Calculated properties

When a neutral gallium-site vacancy (VGa) (site 1 of 3) in Ga3AlAs4 (P3m1, no. 156) (32-atom cell, from the pure elements) is calculated with PBE, the formation energy is 3.11 eV. When a neutral silicon-site vacancy (VSi) (site 2 of 2) in SnSi3O8 (Cmmm, no. 65) (24-atom cell, from the pure elements) is calculated with SevenNet-l3i5 (machine-learned potential), the formation energy is 12.80 eV. When a neutral zirconium-site vacancy (VZr) in rock-salt zirconium nitride (32-atom cell, Zr-rich) is calculated with PBEsol (remark: doubtful), the formation energy is 3.64 eV. When a neutral Ni vacancy in NiAs-type NiTe (P63/mmc) (under +0.5% of biaxial strain in the (0001) plane, 32-atom cell, Te-rich) is calculated with r2SCAN, the formation energy is -0.46 eV. We ran PBE on neutral antisite palladium on the magnesium sublattice (PdMg) in ZrAl3-type MgPd3 (32-atom cell, Pd-rich) and found that its formation energy is -0.17 eV. When a neutral tellurium-site vacancy (VTe) in zinc telluride (ZnTe) (I-4m2, no. 119) (under +1.5% of biaxial strain in the (001) plane, 32-atom cell, Zn-rich) is calculated with PBEsol, the formation energy is 2.37 eV. When neutral antisite iron on the lithium sublattice (FeLi) (site 1 of 2) in Li2FeNiO4 (I-4m2, no. 119) (32-atom cell, from the pure elements) is calculated with PBE (remark: doubtful: it includes the strain energy of another functional's geometry), the formation energy is 2.67 eV. We ran PBEsol on a neutral titanium-site vacancy (VTi) (site 1 of 2) in strontium titanate (SrTiO3) (P63/mmc, no. 194) (30-atom cell, from the pure elements) and found that its formation energy is 14.34 eV. We ran LDA on a neutral titanium-site vacancy (VTi) in Y2Ti2GeSi (P4mm, no. 99) (24-atom cell, from the pure elements) and found that its formation energy is 2.62 eV. When a neutral oxygen-site vacancy (VO) (3-fold site) in silver(III) oxide (Ag2O3) (Fdd2, no. 43) (30-atom cell, Ag-rich) is calculated with PBEsol, the formation energy is 1.33 eV. When a neutral silicon-site vacancy (VSi) (site 10 of 11) in Ge3Si11 (Cm, no. 8) (56-atom cell, Ge-rich) is calculated with r2SCAN+rVV10 (remark: doubtful: it includes the strain energy of another functional's geometry), the formation energy is 3.95 eV. When neutral antisite sulfur on the selenium sublattice (SSe) in Ga4SeS3 (P3m1, no. 156) (32-atom cell, from the pure elements) is calculated with PBE+D3(BJ), the formation energy is -0.41 eV. We ran r2SCAN+D3(BJ) on a neutral sulfur-site vacancy (VS) (site 3 of 3) in PdTa2S3Se3 (Cm, no. 8) (27-atom cell, from the pure elements) and found that its formation energy is 2.75 eV. When a neutral gallium-site vacancy (VGa) (site 1 of 2) in In3Ga2AlP6 (P3m1, no. 156) (36-atom cell, from the pure elements) is calculated with PET-OMat-S+D3(BJ) (machine-learned potential), the formation energy is 4.46 eV. When neutral antisite tellurium on the selenium sublattice (TeSe) in Zn3SeTe2 (P3m1, no. 156) (24-atom cell, from the pure elements) is calculated with r2SCAN, the formation energy is 0.44 eV. When a neutral In vacancy (next to 3 As and 1 P) in In2Ga2PAs3 (R3m) (32-atom cell, from the pure elements) is calculated with PBE+D3 (remark: doubtful: it includes the strain energy of another functional's geometry), the formation energy is 2.93 eV. When a neutral N vacancy (next to 3 B) in SbBN2 (P-3m1) (32-atom cell, from the pure elements) is calculated with MACE-MPA-0 (machine-learned potential) (remark: doubtful: it includes the strain energy of another functional's geometry), the formation energy is 4.05 eV. When neutral antisite boron on the phosphorus sublattice (BP) in a sheet of boron phosphide (BP) (32-atom cell, P-rich) is calculated with LDA (remark: doubtful: it includes the strain energy of another functional's geometry), the formation energy is 2.24 eV. When a neutral niobium-site vacancy (VNb) (site 2 of 5) in Nb7MoN8 (Pmm2, no. 25) (32-atom cell, from the pure elements) is calculated with rev-vdW-DF2 (remark: doubtful: it includes the strain energy of another functional's geometry), the formation energy is 2.52 eV. We ran PET-OMat-S (machine-learned potential) on neutral lithium in an interstitial position (Li_i) in BaSrIn4As4 (P-3m1, no. 164) (30-atom cell, from the pure elements) and found that its formation energy is -0.18 eV. We ran PBE+D4 on neutral antisite indium on the arsenic sublattice (InAs) (next to 4 In) in In2GaPAs2 (P3m1, no. 156) (24-atom cell, from the pure elements) (remark: doubtful: it includes the strain energy of another functional's geometry) and found that its formation energy is 1.80 eV. We ran PBEsol on a neutral oxygen-site vacancy (VO) (site 2 of 4) in GeSi3O8 (Pmmm, no. 47) (36-atom cell, from the pure elements) and found that its formation energy is 6.65 eV. We ran r2SCAN on a neutral titanium-site vacancy (VTi) (site 3 of 3) in Ti3MoAl8 (Amm2, no. 38) (36-atom cell, from the pure elements) and found that its formation energy is 1.68 eV. When a neutral sodium-site vacancy (VNa) (site 2 of 2) in Na3LiAl4O8 (C2, no. 5) (32-atom cell, from the pure elements) is calculated with PBE+D4 (remark: doubtful: it includes the strain energy of another functional's geometry), the formation energy is 4.17 eV. When a neutral sulfur-site vacancy (VS) (next to 3 Nb) in NbMoS4 (P-6m2, no. 187) (24-atom cell, from the pure elements) is calculated with MACE-MPA-0 (machine-learned potential) (remark: doubtful: it includes the strain energy of another functional's geometry), the formation energy is 2.14 eV. We ran MACE-MPA-0 (machine-learned potential) on neutral antisite sodium on the bismuth sublattice (NaBi) in NaBi (P4/mmm, no. 123) (32-atom cell, Bi-rich) and found that its formation energy is 0.87 eV. When a neutral palladium-site vacancy (VPd) (site 1 of 2) in PdSeS (P21/c, no. 14) (24-atom cell, from the pure elements) is calculated with PBEsol, the formation energy is 1.63 eV. We ran LDA on a neutral H interstitial in Mo2SSe3 (P3m1) (24-atom cell, from the pure elements) (remark: doubtful: it includes the strain energy of another functional's geometry) and found that its formation energy is 0.72 eV. When a neutral selenium-site vacancy (VSe) (site 1 of 3) in a sheet of TaSn2S3Se3 (27-atom cell, from the pure elements) is calculated with r2SCAN (remark: doubtful: it includes the strain energy of another functional's geometry), the formation energy is 1.49 eV. When neutral oxygen in an interstitial position (O_i) in hexagonal-diamond germanium (36-atom cell, from the pure elements) is calculated with PBE (remark: doubtful: it includes the strain energy of another functional's geometry), the formation energy is -1.03 eV. When a neutral Pt vacancy in fluorite-type PtAl2 (Fm-3m) (48-atom cell, Al-rich) is calculated with PBEsol, the formation energy is 0.94 eV. When a neutral silicon-site vacancy (VSi) (next to 4 Ge, 1 Mo, 1 Si and 4 W) in W2MoGe2Si4 (Imm2, no. 44) (27-atom cell, from the pure elements) is calculated with PET-OMAD-S (machine-learned potential), the formation energy is 1.89 eV.